silicon-doped GaP (F-43m) with a dopant concentration of 3.9×10²⁰ atoms/cm³ (1.56% of the phosphorus replaced), periodic array of neutral dopants, at the undoped r2SCAN lattice, no spin-orbit coupling; LAK on r2SCAN geometries (remark: the same calculation in HSE06 missed its lab check); optical (conductivity) effective mass of holes: 0.531 m_0; intraband plasma frequency: 1.00 eV
hydroxylated α-Al2O3(0001) with 15.3 bridging OH per nm², reaction O-H* + (O)2WF4* → (O)3WF3* + HF (later ligand exchange; following O-H* + WF6 → O-WF5* + HF and then O-H* + O-WF5* → (O)2WF4* + HF; the grafted W is bonded to two O and one OH of the surface), 1.37 nm² cell; rev-vdW-DF2//r2SCAN+rVV10 (remark: not checked against measurements); E(separated products) − E(initial state): 0.85 eV; ΔE_rxn to the separated products at the best site found: 0.73 eV; reaction energy with the products still adsorbed: 0.37 eV; desorption energy E_des of the gaseous product: 0.48 eV
NH2 adsorbed on Ir(211) precovered with 12.8 F per nm², 1.09 nm² cell; r2SCAN+rVV10//rev-vdW-DF2 (remark: the same calculation in rev-vdW-DF2 missed its lab check on clean surfaces; the layer rearranges into a higher form than its reference, and a lower one may exist); formation energy ΔEf with respect to gaseous NH3 and H2: -1.07 eV; E_ads − E_ads(clean surface), positive if weaker: 0.36 eV
reaction Ti(CH3)Cl3* → Ti(CH2)Cl3* + H* on Al-terminated Al3Ti(110) precovered with 17.1 H per nm², 1.4 nm² cell; rev-vdW-DF2 (remark: the search may have missed a lower arrangement of the layer; a lower path may have been missed); TS C···H distance (bond cleavage): 1.51 angstrom; imaginary frequency of the transition state (magnitude, rigid slab): 1095 cm⁻¹; q_ads(TS), net Bader charge: -1.40 e; ΔE_ZPE‡ for the forward reaction: -0.16 eV
beta-Si3N4 (P63/m), C-Hf pair (C_{Si}–Hf_{Si}), charge -1, spin 1/2, about Cs symmetry, nucleus: N with 3 Si at 1.73 to 1.75 Å, 3.84 Å from the atom with the most spin, mean of 2 alike; r2SCAN on HSE06 geometries (remark: in a test radical the isotropic part was over 25% off the all-electron value); ¹⁴N Fermi contact hyperfine constant: 7.29 MHz; ¹⁴N anisotropic hyperfine constant b (A∥ = a + 2b): 0.42 MHz
reaction Ru(dmbd)(CO)3* → Ru(dmbd)(CO)2* + CO* on Ru(10-15) precovered with 1.2 dmbd per nm², 1.69 nm² cell, dmbd: 2,3-dimethylbutadiene; harmonic transition-state theory on r2SCAN+rVV10//rev-vdW-DF2 (remark: the same calculation in rev-vdW-DF2 missed its lab check on clean surfaces' barriers; an adsorbed state may be short-lived; only an estimate, as no saddle converged; may be too fast, as any rise to the separated fragments isn't counted); log10(kf/s⁻¹) at 200 °C: 8.1; log10(kf/s⁻¹) at 300 °C: 8.7; log10(kf/s⁻¹) at 400 °C: 9.1
Si on Hf's site near the interface of amorphous HfO2 on amorphous In3GaZn2O8, 2.5 Å into the amorphous HfO2 from interface 1, at a site bonded to 8 O; HSE06 hybrid DFT (remark: one site in one model; shallow levels aren't counted); most stable defect charge state with the Fermi energy at the amorphous In3GaZn2O8 valence-band edge: 4 e; stable charge state at the CBM of amorphous In3GaZn2O8: 0.00 e
neutral complex [Y(C2O4)(OH)(H2O)5] in water, dodecahedral, singlet, ligand bound by 2 carboxyl O; ligand, in any protonation state: oxalate; ωB97M-V/SMD//B3LYP-D4 with no outer waters; IAO partial charge of Y: 1.37 e; intrinsic-atomic-orbital partial charge of the oxalate ligand: -1.52 e; average IAO charge per water ligand: 0.15 e; q_IAO(OH ligand): -0.59 e; q_IAO(most positive H): 0.431 e